crystal, space group, system, functional, remark, average Mg–C bond length over 3 bonds to the defect Mg [Å], shortest F–Si bond length at the defect [Å], total spin magnetic moment [μ_B]
4H-SiC, P6_3mc, "complex of magnesium on the silicon site and fluorine on the carbon site (Mg_{Si}–F_{C}), 4H polytype, charge state +1, point group Cs", r2SCAN, may depend on the cell's size and k-points, 2.057, 1.869, 0